Computed values

We ran PET-OMat-S (machine-learned potential) on K5LiSbAs (R3m) and found that its formation energy is -0.40 eV/atom.
When Cu9 Ge1 Zn2 (P4/mmm) is calculated with MS0, the formation energy is -0.07 eV/atom.
We ran r2SCAN meta-GGA on PtAg6 (I4/mmm) (remark: doubtful: it includes the strain energy of another functional's geometry) and found that its formation energy is 0.00 eV/atom.
We ran r2SCAN meta-GGA on La6As3PSe2 (C2/m) and found that its formation energy is -2.04 eV/atom.
We ran r²SCAN+rVV10 on Cr1 S1 (P63/mmc) (remark: not the ground state) and found that its formation energy is -0.89 eV/atom. Experimentally, Cr1 S1 (phase not stated) has a formation enthalpy of -150.5 kJ/mol (298.15 K).
We ran r2SCAN meta-GGA on In1 Mn2 P1 Pd4 (R-3m) and found that its formation energy is -0.46 eV/atom.
We ran rev-vdW-DF2 on Ba1 Co1 Ni3 O8 (R-3m) (remark: doubtful: it includes the strain energy of another functional's geometry) and found that its formation energy is -1.39 eV/atom.
We ran r²SCAN+D3(BJ) on C10H10F2CdN6O2 (P-1) (remark: doubtful: it includes the strain energy of another functional's geometry) and found that its formation energy is -0.42 eV/atom.